DFT results

r²SCAN-D4//PBE0-D3(BJ) run on gas-phase reaction Cr(nacnac)3 → Cr(nacnac)2 + nacnac, nacnac: N,N'-dimethyl-2,4-pentanediiminato (remark: not checked against measurements) finished: bond dissociation enthalpy at 298 K = 303.9 kJ/mol
PBE0-D3(BJ) run on gas-phase reaction ZnMe(OiPr) → Zn(OiPr) + Me (remark: the same calculation in ωB97M-V missed its lab check) finished: bond dissociation enthalpy at 298 K = 305.1 kJ/mol, reaction entropy at 298 K and 1 bar = 146 J/(mol K)
CCSD(T)//PBE0-D3(BJ) run on gas-phase reaction SeMe → Se + Me finished: bond dissociation enthalpy at 298 K = 257.7 kJ/mol
r²SCAN-D4//PBE0-D3(BJ) run on the gas-phase reaction B(OiPr)3 → B(OiPr)2 + OiPr (remark: not checked against measurements) finished: bond dissociation enthalpy at 298 K = 533.0 kJ/mol
r²SCAN-D4//PBE0-D3(BJ) run on gas-phase reaction GeF4(AsH3) → GeF4 + AsH3 (remark: not checked against measurements; a ligand is only loosely held) finished: bond dissociation enthalpy at 298 K = 6.8 kJ/mol
ωB97M(2)//PBE0-D3(BJ) run on gas-phase reaction WCp(CO)2(NO) → WCp(CO)(NO) + CO (remark: this method missed its lab check; a ground state's spin is unsure) finished: bond dissociation enthalpy at 298 K = 254.0 kJ/mol
ωB97M(2)//PBE0-D3(BJ) run on gas-phase reaction SeHCl → SeCl + H finished: bond dissociation enthalpy at 298 K = 299.3 kJ/mol
CCSD(T)//PBE0-D3(BJ) run on gas-phase reaction TaCl4(StBu) → TaCl4 + StBu (remark: not checked against measurements) finished: bond dissociation enthalpy at 298 K = 263.7 kJ/mol